We ran DFT-PBEsol on neutral antisite silver on the indium sublattice in cubic Ag1 In1 Ni4 (No. 216) (24 atoms per supercell, pure elements as reference) (remark: doubtful) and found that its formation enthalpy is 0.85 eV.

When a neutral missing fluorine atom (site 1 of 3) in monoclinic B2 F8 Mg1 (No. 12) (33 atoms per supercell, pure elements as reference) is calculated with optPBE-vdW (remark: doubtful: it includes the strain energy of another functional's geometry), the formation enthalpy is 6.52 eV.

When a neutral Rh vacancy (next to 10 Rh and 2 Ru) in Ru5Rh7 (P2/m) (24-atom cell, Ru-rich) is calculated with vdW-DF (remark: doubtful: it includes the strain energy of another functional's geometry), the formation enthalpy is 1.44 eV.

When a neutral missing carbon atom (site 1 of 7) in rhombohedral C7 Hf4 Zr3 (No. 160) (42 atoms per supercell, pure elements as reference) is calculated with r²SCAN+SOC (remark: doubtful: it includes the strain energy of another functional's geometry), the formation enthalpy is 1.33 eV.

When a neutral missing tellurium atom (site 2 of 3) in trigonal ordered CdS$_{0.5}$Te$_{0.5}$ (No. 156) (36 atoms per supercell, pure elements as reference) is calculated with PET-MAD-S 1.6 (machine-learned potential), the formation enthalpy is 2.30 eV.

When a neutral Ti interstitial in ZrTiCSe (P63mc) (32-atom cell, from the pure elements) is calculated with DFT-r2SCAN, the formation enthalpy is 4.43 eV.

We ran DFT-r2SCAN on a neutral Ti-on-Mo antisite (site 2 of 2) in Ti2SiMoC4 (P3m1) (48-atom cell, from the pure elements) and found that its formation enthalpy is -1.58 eV.

We ran r²SCAN+SOC on a neutral missing silicon atom (9-fold site) in rhombohedral Ni1 Pt2 Si4 (No. 166) (28 atoms per supercell, pure elements as reference) and found that its formation enthalpy is 1.71 eV.

When a neutral missing nitrogen atom in cubic N1 Ti4 (No. 221) (supercell of 35 atoms, under nitrogen-rich conditions) is calculated with MACE-MPA-0 (machine-learned potential), the formation enthalpy is 4.06 eV.

When a neutral missing selenium atom (next to 1 Mn and 2 Sn) in a sheet of Mn1 Se4 Sn1 (36 atoms per supercell, pure elements as reference) is calculated with DFT-r2SCAN, the formation enthalpy is 0.71 eV.

We ran DFT-r2SCAN on a neutral missing silver atom (next to 9 Ag and 3 Al) in trigonal Ag2 Al5 Cu5 (No. 156) (48 atoms per supercell, pure elements as reference) (remark: doubtful) and found that its formation enthalpy is 0.26 eV.

We ran MACE-MPA-0 (machine-learned potential) on a neutral La vacancy (15-fold site) in La3Cu3Al (P21/m) (28-atom cell, from the pure elements) and found that its formation enthalpy is 1.86 eV.

We ran DFT-PBEsol on a neutral Rh-on-Pt antisite in Rh3Pt (P63/mmc) (24-atom cell, Pt-rich) and found that its formation enthalpy is -0.04 eV.

We ran DFT-PBEsol on a neutral O interstitial in La7YCo3 (P3) (33-atom cell, from the pure elements) and found that its formation enthalpy is -5.42 eV.

When a neutral missing arsenic atom (next to 3 Au and 6 Ca) in trigonal As1 Au1 Ca1 (No. 157) (27 atoms per supercell, pure elements as reference) is calculated with DFT-r2SCAN, the formation enthalpy is 2.54 eV.

When a neutral Ge vacancy (next to 2 Ge, 3 Sc and 4 Y) in YScGe2 (Pmc21) (32-atom cell, from the pure elements) is calculated with DFT-r2SCAN, the formation enthalpy is 2.31 eV.

When a neutral missing germanium atom (site 6 of 7) in rhombohedral Ge11 Si1 (No. 146) (supercell of 48 atoms, under silicon-rich conditions) is calculated with AM05 (remark: doubtful: it includes the strain energy of another functional's geometry), the formation enthalpy is 2.28 eV.

When neutral antisite selenium on the tellurium sublattice (site 4 of 5) in monoclinic Se1 Te5 Zn6 (No. 8) (36 atoms per supercell, pure elements as reference) is calculated with DFT-HSE06 (remark: doubtful: it includes the strain energy of another functional's geometry), the formation enthalpy is -0.44 eV.

When a neutral In vacancy (site 1 of 3) in ScInN2 (P4mm) (48-atom cell, from the pure elements) is calculated with DFT-r2SCAN (remark: doubtful: the cells may be in different spin or electronic states, so their differences needn't come from the stated change), the formation enthalpy is 4.84 eV.

When neutral antisite antimony on the germanium sublattice in orthorhombic GST124 (No. 55) (28 atoms per supercell, pure elements as reference) is calculated with PET-OMAD-S (machine-learned potential) (remark: doubtful: it includes the strain energy of another functional's geometry), the formation enthalpy is -0.04 eV.

When neutral antisite silicon on the germanium sublattice (site 2 of 2) in orthorhombic C1 Ge3 Si4 (No. 25) (32 atoms per supercell, pure elements as reference) is calculated with DFT-PBEsol (remark: doubtful: it includes the strain energy of another functional's geometry), the formation enthalpy is -0.07 eV.

When a neutral O interstitial in CaY2In9 (P4/mmm) (24-atom cell, from the pure elements) is calculated with DFT-r2SCAN, the formation enthalpy is -2.69 eV.

We ran rMS-RPBEl on a neutral O interstitial in Ba3Sr2Ca (Cmmm) (24-atom cell, from the pure elements) (remark: doubtful: it includes the strain energy of another functional's geometry) and found that its formation enthalpy is -4.76 eV.

We ran SevenNet-l3i5 (machine-learned potential) on a neutral O vacancy (site 1 of 2) in Sr5AgO6 (C2/m) (36-atom cell, from the pure elements) and found that its formation enthalpy is 1.91 eV.